DFT results

Formula	Symmetry	Case	Theory	Remark	Result
clean Si(111)-2×2 with adatoms	-	band of the umbrella of CH3 bonded to Si (one mode per cell) at the reacting site after the step SiH3CH3(g) → SiH2CH3* + H* (at an adatom and the nearest rest atom (bare Si and bare Si)), 1.5 nm² cell	r²SCAN+rVV10	the product may have lower forms	vibrational frequency in the harmonic approximation 1261 cm⁻¹; harmonic band position after H → D exchange 990 cm⁻¹
α-quartz SiO2	P3221	C on Si's site next to F on O's site, charge 0, C1 symmetry, local vibrational mode: the 3rd highest of 4, in a phonon gap	r2SCAN meta-GGA	its lab check passed, but had no case like this; may lie within the host's longitudinal optical band	vibrational frequency in the harmonic approximation 911 cm⁻¹; harmonic frequency with ¹³C substituted for ¹²C at the defect C atom 907 cm⁻¹
amorphous Si3N4 surface terminated with 4.3 NH2 and 4.3 NH groups per nm²	-	band of the N-H stretch of hydrogen-bonded NH bonded to two Si (2 modes per cell), 1.2 nm² cell	rev-vdW-DF2	such values missed their lab check in r2SCAN+rVV10; one small patch, and a learned potential made the glass	intensity-weighted mean harmonic frequency 3318 cm⁻¹